crystal & space group & functional & remark & calculated bandgap [eV] \\
\hline
Cs₂ZnTe₂ & Ibam, #72 & HSE06 hybrid DFT & - & 3.03 \\
K₃NdDy₂Se₆ & C2/m, #12 & HSE06 hybrid DFT & 4f levels left out & 2.67 \\
Cs₄Mn₃InCl₁₂ & Im3̄m, #229 & HSE06 hybrid DFT & - & 0.94 \\
Zr₂AgGa₃ & Cm, #8 & r2SCAN meta-GGA & - & 0.00 \\